N12 run on Pb2Sn2SeTe3 [#166], neutral H_i defect, 32-atom cell, μi = μi(pure element) (remark: doubtful: it includes the strain energy of another functional's geometry) finished: ΔEf = 1.32 eV